Within r²SCAN+rVV10, a 2D form of Sn$_2$NiF$_6$ (No. 147) (1-layer-thick film) is found to have a maximum local spin moment of 1.751 Bohr magnetons.

Within HSE06 hybrid DFT, the point defect Ba$_{W}$ (5-fold site) in La$_2$W$_2$O$_9$ (No. 2) (1/4 substitution) is found to have a calculated HOMO-LUMO gap of 2.567 eV, a cell spin magnetic moment of 3.999 Bohr magnetons and a maximum local spin moment of 0.731 Bohr magnetons.

The neutral point defect Sc$_{i}$ in Sc$_5$CO$_5$ (No. 12) (supercell of 33 atoms) was studied in r2SCAN meta-GGA, where its displacement d$_{max}$ of the most displaced host atom equals 0.165 Å.

ZrTiCo2Ni2Zn2 (P-4m2) was studied in BEEF-vdW, where its electronic density of states near the Fermi level (within about 0.4 eV) equals 0.666 states/eV per atom.